Computed values

Q: What does PBE0-D3(BJ) give for gaseous Ta(NEt)Br3?
A: The R(Ta-N), central atom-ligand is 1.735 Å, the R(Ta-Br), central atom-ligand is 2.432 Å, the IAO atomic charge at the Ta center is 1.14 e and the q(Ta) of the central atom from Bader analysis is 2.32 e.

Q: What does ωB97X-D3(BJ) give for gaseous Ta(NEt)F3⁻ (doublet, anion of: (ethylimido)trifluorotantalum)?
A: The Ta–N separation is 1.801 Å, the shortest centre–ligand Ta–F bond distance is 1.944 Å, the longest Ta–F distance from the central atom to a ligand is 1.983 Å, the smallest ∠(F–Ta–F) is 89 deg, the max. bond angle F-Ta-F is 142 deg and the minimum F-Ta-N angle is 104 deg.

Q: What does ωB97X-D3(BJ) give for the gas-phase silylation Ta((CH3)3CN)(N(CH3)2)3 + Si2H6 → Ta((CH3)3CN)(N(CH3)2)2(SiH3) + SiH3N(CH3)2?
A: The Ta–N interatomic distance for the bond that reacts in the first reactant is 2.00 Å, the BO_Mayer(Ta–N) of the reacting bond in reactant 1 is 1.06, the first reactant's Hirshfeld charge on tantalum is 0.67 e, the length of the reacting Si–Si bond in the second reactant is 2.33 Å, the Mayer bond order for the Si-Si bond of the second reactant that undergoes reaction is 0.95 and the partial atomic charge (Hirshfeld) on the reacting silicon of the second reactant is 0.2 e.

Task: estimate the ωB97X-D3(BJ) result for gaseous Ta(NH2)4⁺ (singlet, cation of: tetraamidotantalum).
Answer: distance from central Ta to ligand N 1.939 Å, smallest ∠(N–Ta–N) 109 deg and max. bond angle N-Ta-N 110 deg

Q: What does ωB97X-D3(BJ) give for gaseous Ta(NtBu)F2⁺ (singlet, cation of: (tert-butylimido)difluorotantalum)?
A: The Ta–N separation is 1.716 Å, the distance from central Ta to ligand F is 1.844 Å, the F–Ta–F valence angle is 110 deg, the minimum F-Ta-N angle is 105 deg and the max. bond angle F-Ta-N is 106 deg.

Task: estimate the ωB97X-D3(BJ) result for gaseous Ta(NH2)4⁻ (singlet, anion of: tetraamidotantalum) (remark: the ion is at best metastable).
Answer: distance from central Ta to ligand N 2.061 Å, smallest ∠(N–Ta–N) 90 deg and max. bond angle N-Ta-N 180 deg

Task: estimate the ωB97X-D3(BJ) result for the Ta(N(CH3)2)4(SiH3) + HN(CH3)2 product channel of the gas-phase Ta(N(CH3)2)5 + SiH4 reaction.
Answer: Ta–N interatomic distance for the bond that reacts in the first reactant 2.02 Å, BO_Mayer(Ta–N) of the reacting bond in reactant 1 1.10, first reactant's Hirshfeld charge on tantalum 0.73 e, internuclear distance of the reacting H–Si bond in the second reactant 1.48 Å and Mayer bond order of the reacting H-Si bond in the second reactant 0.96

Task: estimate the ωB97X-D3(BJ) result for gaseous Ta(NEt)I3 (name: (ethylimido)triiodotantalum).
Answer: Ta–N separation 1.733 Å, distance from central Ta to ligand I 2.617 Å, smallest ∠(I–Ta–I) 112 deg, max. bond angle I-Ta-I 113 deg and angle I-Ta-N 106 deg